Calculated properties

amorphous In-Ga-Zn-O (In:Ga:Zn = 5:1:3), In atom (neighbours O at 2.04, 2.11, 2.22 and 2.23 Å; H at 1.84 Å; nearest metal In at 3.14 Å; 1.84 Å from the defect) at an O vacancy with one H 2.5 Å away (charge -1; as H on metal; the missing O was bonded to 2 In, 1 Ga and 1 Zn; the metals nearest to the vacant site are In at 1.8 Å, In at 1.9 Å, In at 2.7 Å, In at 3.3 Å and Ga at 3.6 Å) by HSE06 ΔSCF on r2SCAN geometries (remark: not checked against measurements; a learned potential made the glass; it may ionize in a larger cell; metals trap two of the electrons, and in HSE06 such forms are almost never as stable as charge +1; without the cell's charged background, about 0.2 eV higher per unit of positive charge) → ΔE_B(In 3d) with respect to the pristine-film In average -0.05 eV
SiO2(101) (α-cristobalite, 4.9 single silanols/nm²), band of the Si-O stretch of OH bonded to Si (mixed with the motion of the slab's own bonds; the highest in wavenumber of 3 such; one mode per cell) at the reacting site after the step O-H* + Si(nPr)(OMe)3 → O-Si(OMe)3* + C3H8, 1.6 nm² supercell by DFT-PBEsol (remark: such values missed their lab check in r2SCAN+rVV10; the product may have lower forms) → ω_harm 1003 cm-1
reaction Ru(acac)2(CO)2* → Ru(acac)(CO)2* + acac* on Al/Ru-terminated RuAl(110), acac: acetylacetonate by harmonic transition-state theory on RPBE//rev-vdW-DF2 (remark: DFT didn't follow the whole path; the reactant is unbound in this method, so this means little) → log10(k_1/s⁻¹), forward step, T = 200 °C 6.9, log10(k_1/s⁻¹), forward step, T = 300 °C 8.0, log10(k_1/s⁻¹), forward step, T = 400 °C 8.8
thermal ALD TiSi2 from TiBr4 + SiH2Cl2 (in that order) on Si/Ti-terminated C54-TiSi2(131), a < b < c convention, doses: 10 Pa for 2 s then 100 Pa for 10 s, with 5 s purges by a mean-field microkinetic model on r2SCAN+rVV10//rev-vdW-DF2 (worse than guessing on published processes) (remark: this model missed its lab check; some by-products' volatility is assumed; saturation is unsure, as dense layers rebuild the surface; no growth of TiSi2; that may be false, as this functional puts deposition too far uphill) → net growth per cycle (GPC) of Si at 200 °C 0.00 atoms/nm², net growth per cycle (GPC) of Ti at 200 °C 0.00 atoms/nm², net growth per cycle (GPC) of Si at 300 °C 0.00 atoms/nm², net growth per cycle (GPC) of Ti at 300 °C 0.00 atoms/nm², net growth per cycle (GPC) of Si at 400 °C -0.025 atoms/nm², net growth per cycle (GPC) of Ti at 400 °C -0.013 atoms/nm²
amorphous Ga-Zn-O with Ga:Zn = 1:1, O atom (of a hydroxyl; neighbours Zn at 1.94 Å (which has 4 O), Zn at 2.08 Å (4 O), Zn at 2.20 Å (4 O); H at 0.968 Å; 0.97 Å from the defect) at interstitial H (charge +1; as a hydroxyl; nearest metals Zn at 2.3 Å, Zn at 2.4 Å, Zn at 2.4 Å, Zn at 2.6 Å and Ga at 3.6 Å), broadening = 1 eV, energy calibrated to expt. ZnO peak by LAK with a full core hole on r2SCAN geometries (remark: such values missed their lab check; a learned potential made the glass) → X-ray absorption onset E_onset at the O K edge (0.25 Mb criterion) 533.13 eV, absorption-weighted mean photon energy ⟨E⟩ at the O K edge from 528 to 548 eV 539.08 eV, energy of the 1st of 2 peaks in the oxygen K-edge X-ray absorption spectrum 535.8 eV, O K-edge photoabsorption peak location (no. 2 of 2) 541.2 eV
otherwise H-covered 4H-SiC(0001) with bilayer steps, reaction SiH3* + H* → SiH2* + H2(g) (elimination from an adsorbed fragment; the group's H leaves with the other site's H) at an atom of a step's edge and a top atom bonded to it (C-SiH3 and Si-H), 2.62 nm² cell by HSE06-D3(BJ)//r2SCAN+rVV10 (remark: not checked against measurements) → barrier height with respect to the start of the path 3.15 eV, reverse activation barrier measured from the adsorbed final state 1.23 eV
HI adsorbed on Mo(110) precovered with 2.7 CH2CHCH2 per nm², 1.12 nm² cell by optB88-vdW//rev-vdW-DF2 (remark: the same calculation in rev-vdW-DF2 missed its lab check on clean surfaces; an adsorbed state may be short-lived) → change in adsorption energy relative to the clean surface (positive = weaker binding) 0.08 eV
gas-phase dissociative ionization e⁻ + La(NH2)(NMe2)2 → La(NH2)(NMe2)⁺ + NMe2 + 2 e⁻ by ωB97M-V//ωB97X-D3(BJ) (remark: not checked against measurements) → E_th (thermochemical, 0 K) 8.14 eV